First-principles data

HfO2 (polar orthorhombic Pca2₁) doped with Co on 6.25% of the cation sublattice and charge-balanced by vacancies on 3.12% of O sites, stress-free, one SQS (Hf30Co2O62), homogeneous switching, polar layers become spacers and spacers become polar by r2SCAN+rVV10 (remark: not checked against measurements) -> energy barrier for polarization reversal 73.1 meV per formula unit, energy of the switched state relative to the initial state, with the dopant sites unchanged 41.4 meV per formula unit, spontaneous polarisation along c, taken as half the switched charge 48.5 μC cm⁻²
Co substituting for Si at the Σ5 (310)[001] symmetric tilt grain boundary in fluorite CoSi2, solute concentration per unit boundary area: 1.12 nm⁻² by r2SCAN (remark: not checked against measurements; a lower structure may exist) -> energy of segregation from the same kind of site in bulk CoSi2 to the most stable site (negative if bound) -1.16 eV